Calculated properties

crystal & symmetry & method & free-carrier plasma frequency [eV] & rms band velocity at the Fermi level [×10⁵ m/s] & figure of merit ρ0λ [×10⁻¹⁶ Ω m²] & lowest Drude plasma frequency [eV] & largest intraband plasma frequency [eV] & best-axis ρλ [×10⁻¹⁶ Ω m²] \\
\hline
hafnium iron silicide HfFe₂Si₂ & I4/mmm & r2SCAN meta-GGA & 2.89 & 4.15 & 26.1 & 2.84 & 2.92 & 24.9 \\